[r2SCAN+rVV10] clean amorphous Al2O3 surface, etch step CH3F(g) → CH3 (on 1 O) + F (on 1 Al), with the surface's O-Al and O-Al formed, and O-Al parted (CH3F breaking its C-F bond), 1.11 nm² cell (remark: one patch of a glass that a learned potential made; charges from the smooth valence density): summed Bader partial charge of the atoms supplied by the gas (transition state) = -0.11 e, summed Bader partial charge of the atoms supplied by the gas (after reaction, before product desorption) = -0.25 e